Calculated properties

Formula; Space group; System; Theory; Remark; Result
AsSeCl; P21/m; sheet, 1 layer; MGGAC; -; ionisation energy 6.52 eV
orthorhombic TiRh2(010) surface; Cmmm, orthorhombic; slab thickness = 11.8 Å; HISS+SOC; -; DOS near E_F (about ±0.2 eV) 0.559 states/eV per atom
tetragonal ordered Ga0.8Al0.2Sb(100) surface; I-4m2, tetragonal; slab thickness = 6.5 Å; LDA; doubtful: it includes the strain energy of another functional's geometry; surface energy γ 0.68 J/m^2
tetragonal RuNi6Zn; P4/mmm, tetragonal; -; PBEsol+DMFT; -; "largest screened d-shell local moment in the paramagnetic phase 0.394 μB; largest instantaneous d-shell magnetic moment 1.559 μB; m*/m_band 1.654"
monoclinic Ba2Cd2Sb3; C2/m, monoclinic; neutral V_Cd (site 2 of 2), pure-element reservoirs, 28-atom supercell; r²SCAN; -; energy of formation 1.71 eV
monoclinic VTaO4; C2/m, monoclinic; neutral Ta_i, 36-atom supercell; r2SCAN+D3(BJ)-ATM; -; "net μ_spin per cell 17 μB; largest local magnetic moment (spin contribution) 2.201 μB"
monoclinic Sc2Ni2Si; C2/c, monoclinic; -; PBEsol; -; "DOS near E_F (about ±0.2 eV) 0.673 states/eV per atom; G_VRH 46.41 GPa; VRH-averaged elastic modulus E 124.4 GPa; ν_VRH 0.341; longitudinal sound velocity v_l (polycrystalline) 6.055 km s⁻¹; polycrystalline shear wave velocity 2.977 km s⁻¹"
monoclinic Ti4Si2CdSb5; Cm, monoclinic; dopants far apart; HSE06; -; DOS near E_F (about ±0.4 eV) 0.423 states/eV per atom